First-principles data

| formula | space group | system | experiment | method | remark | result |
|---|---|---|---|---|---|---|
| In₂BiAs | I4̄2d | - | - | PET-OMAD-S (machine-learned potential) | - | formation energy -0.06 eV/atom |
| Ca₂HfZrAs₄ | P2/m | - | - | MS-PBEl | - | density of states within about 0.2 eV of the Fermi level 0.133 states/eV per atom |
| La₂Co₄Bi₃As | Amm2 | - | - | PBEsol+DMFT | - | computed band gap 0.00 eV |
| PbO | Pmn2₁ | - | PbO (phase not stated): band gap = 2.0 eV (indirect) | HSE06 hybrid DFT | - | computed band gap 2.55 eV |
| Ca₄PbTe₅ | I4/mmm | - | - | r2SCAN meta-GGA | - | computed band gap 1.61 eV |
| 1T-HfSe2 | P-3m1 | - | - | rVV10 | doubtful | lattice thermal conductivity along the c axis at 300 K 1.737 W/(m K) |
| Ga₆PAs₅ | P4̄m2 | - | - | DFT (PBEsol) | - | lowest optical phonon at the zone centre (negative if imaginary) 53.93 cm⁻¹; mean lattice thermal conductivity at 300 K 27.82 W/(m K); lattice thermal conductivity across the c axis at 300 K 30.87 W/(m K); mean lattice thermal conductivity at 300 K with a single isotope of each element 28.29 W/(m K) |
| ordered Sc₀.₅In₀.₅N | R3m | uniaxial [0001] strain of +1.5% | - | TASK | - | computed smallest direct gap 2.152 eV |
| ScSbO₄ | Cmmm | biaxial ε∥ = -2%, (010) plane | - | MACE-MPA-0 (machine-learned potential) | - | volume 11.9 Å³/atom |
| Y2ScN3 | Immm | - | - | PBE0+SOC | - | volume 13.5 Å³/atom |
| half-Heusler LuNiSb | F-43m | - | - | HSE06 hybrid DFT | - | computed smallest direct gap 1.586 eV |
| gamma-TiAl | - | - | TiAl (phase not stated): resistivity = 48.5 μΩ cm (fused sample) | r2SCAN meta-GGA | - | resistivity at 300 K 16.7 μΩ cm |
| TiMoSi₃C₅ | P3m1 | biaxial ε∥ = +1%, (0001) plane | - | r2SCAN meta-GGA | - | volume 11.6 Å³/atom |
| Si₃Se₄ | C2/m | - | - | PET-OMAD-S (machine-learned potential) | - | formation energy -0.15 eV/atom |
| YAuAg | Cmcm | - | - | vdW-DF3-opt2 | - | volume 21.2 Å³/atom |
| AlPO₄ | P2/c | - | AlPO4 (hexagonal, P3121): formation enthalpy = -1734 kJ/mol (298.15 K) | RPA@r2SCAN | - | formation energy -2.59 eV/atom |